First-principles data

Q: What does r2SCAN+rVV10 give for a neutral Si vacancy (7-fold site) in Si3 Ti2 (P63/mmc) (calculated in a cell of 40 atoms)?
A: The density of states within about 0.4 eV of the Fermi energy is 0.537 states/eV per atom.

Q: What does vdW-DF2 give for Ge3 Mo2 Nb4 Si1 (Amm2)?
A: The mean atomic volume is 17 Å³ per atom.

Task: estimate the DFT-PBEsol result for a (010) slab of La3 Pd2 Sn4 (C2/m) (thickness t = 9.4 Å).
Answer: vacuum work function 3.7 eV

Q: What does DFT-PBEsol give for C2 O1 Ti3 (C2/m)?
A: The density of states within about 0.4 eV of the Fermi energy is 0.335 states/eV per atom.

Task: estimate the LDA+SOC result for a free-standing 2D crystal of Br1 Rh1 Te1 (P3m1) (1L nanosheet).
Answer: ΔH_f -0.5 eV/atom

Q: What does PET-OMat-S (machine-learned potential) give for Hf2 Ir9 Zr1 (P4/mmm)?
A: The ΔH_f is -0.8 eV/atom.

Task: estimate the DFT (LDA) result for Sn substituting for Ge (site 1 of 2) in hexagonal GeSe (1-in-16 replacement) (remark: doubtful: it includes the strain energy of another functional's geometry).
Answer: substitutional energy -0.1 eV

Q: What does hybrid DFT (HSE06) give for Be1 Cd1 Hg1 Te3 (Cm)?
A: The cell length a is 14.61 Å, the cell parameter along the b axis is 4.376 Å, the lattice constant c is 6.322 Å, the theoretical density is 6.420 g/cc, the mean NN distance is 2.577 Å and the interaxial angle β in the conventional cell is 115.6 °.

Task: estimate the DFT (r2SCAN) result for Ga substituting for Al in NbCo3Al2 (P4/mmm) (1 in 8).
Answer: cell length a 2.780 Å, lattice constant c 9.424 Å, doped-site bond distance d_avg, averaged over the 8 nearest neighbours 2.439 Å and ΔV_atom/V_atom 0.138 %

Task: estimate the DFT (LDA) result for a (110) slab of chalcopyrite AgGaS2 (thickness t = 12.0 Å).
Answer: E_vac − E_CBM 4.6 eV

Q: What does hybrid DFT (HSE06) give for Hg1 P2 (P43212)?
A: The mean atomic volume is 23 Å³ per atom.

Task: estimate the DFT (r2SCAN) result for a neutral C vacancy in Au1 C1 Ti3 (Pm-3m) (calculated in a cell of 40 atoms).
Answer: average outward breathing displacement of the defect's nearest neighbours 0.018 Å and largest displacement of a host atom 0.018 Å

Q: What does hybrid DFT (HSE06) give for Y6Ga2SeS11 (Cm)?
A: The ΔE_mix vs. Cmc21 Y3GaS6 and Cmc21 Y3GaSe6 is -0.762 meV/atom.

Q: What does DFT (LDA) give for Si substituting for Al (next to 9 Al and 3 Cr) in alpha-Cr5Al8 (1-in-16 replacement) (remark: doubtful: it includes the strain energy of another functional's geometry)?
A: The substitutional energy is -1.2 eV.

Q: What does r2SCAN+D3(BJ)-ATM give for the (001) surface of In2VO5 (Cmcm) (10.3 Å film)?
A: The ionization potential is 5.2 eV.

Task: estimate the DFT-PBEsol result for a neutral B vacancy in B2 Ba2 Mg1 S6 (C2/m) (calculated in a cell of 33 atoms).
Answer: calculated maximum gap around the Fermi energy 1.746 eV and calculated energy separation between the highest filled and lowest empty states 0.000 eV